Simulation summary

We ran r²SCAN+rVV10 on TaNbSi4 (P6222) and found that its mean atomic volume is 14.4 Å^3/atom.

We ran r2SCAN on Zr2FeSi2 (C2/m, No. 12) and found that its mean atomic volume is 16.3 Å^3/atom.

When CsSr3Nb4O13 (P4/mmm, No. 123) is calculated with r2SCAN, the mean atomic volume is 14.6 Å^3/atom.

We ran r2SCAN on Sr18Ni9O35 (Immm) and found that its mean atomic volume is 12.9 Å^3/atom.